Calculated properties

According to DFT (PBEsol), AuInS₂ (space group R-3m) (ε = +2% along [0001], all other strain components zero) has an energy relative to the unstrained cell of 6.857 meV/atom and a uniaxial stress, positive in tension of 4.710 GPa.

According to r2SCAN meta-GGA, NiCu (space group R-3m) has a volume of 10.9 Å³/atom.

At the r2SCANh level, MgBeSe₂ (space group Pmc2₁) shows a theoretical band gap of 4.06 eV.

According to r2SCAN+D3(BJ)-ATM, HgZn3S4 (space group Cm) (at 1.5 GPa) has a theoretical smallest direct gap of 1.709 eV.